| Formula | Space group | Case | Functional | Result |
|---|---|---|---|---|
| HfHg3Se2Br6 | P21/c, monoclinic | [100], [010] shear strain component = +2.25% | HSE06 | average nearest-neighbor distance 2.572 Å; min. Se–1NN distance 2.527 Å; maximum distance from Se to its first-shell neighbors 2.553 Å |
| ZnMg4SSe4 | P1, triclinic | -1% uniaxial deformation along [001] | BLYP | hole conductivity effective mass (directional harmonic mean) 0.598 mₑ |
| GaAl7P2As6 | Pmm2, orthorhombic | - | LDA | calculated Eg (direct) 1.300 eV |
| Pt2Pd3Co4 | C2/m, monoclinic | - | r²SCAN | electronic DOS in a window of about ±0.2 eV centered on the Fermi energy 0.743 states/eV per atom; spin polarisation in the vicinity of the Fermi level -64.77 %; highest spin magnetic moment among all atomic sites 2.174 μB |
| Sc2SbSe | R-3m, rhombohedral | - | MACE-MPA-0 (machine-learned potential) | c44 60.17 GPa; isotropic Poisson ratio (VRH) 0.235; polycrystalline longitudinal sound velocity 4.777 km/s; polycrystalline shear wave velocity 2.810 km/s; Debye temperature ΘD from the average sound velocity 326.2 K |
| Au3Ge | I4/mmm, tetragonal | - | LDA | calculated Eg 0.00 eV |
| Y2Si2Se7 | C2/m, monoclinic | - | GGA-PBEsol | calculated Eg (direct) 0.932 eV |
| Cu3IrAg4 | C2/m, monoclinic | - | r²SCAN | mean atomic volume 14.9 Å3/atom |
| CoZrGe2 | P4/nmm, tetragonal | - | SCAN+rVV10 | ΔEf -0.62 eV atom⁻¹ |
| Hg2ZnSTe2 | P3m1, trigonal | - | GGA-PBEsol | mean atomic volume 29.3 Å3/atom |
| NiZr3O | Cmcm, orthorhombic | (001) in-plane biaxial strain of -2% | PBEsol+DMFT | largest long-lived d-shell local moment in the paramagnetic state 0.023 μB; largest equal-time local magnetic moment of any d shell 1.057 μB; quasiparticle mass enhancement 1.053 |
| NiPt2Hf3Si3 | Imm2, orthorhombic | - | r²SCAN | calculated Eg (direct) 1.077 eV |